Compound & Space group & Theory & Remark & Magnetic moment [μB per atom] \\
\hline
Sc5MgSi & C2/m & r2SCAN & the magnetic order is undecided & 0.00 \\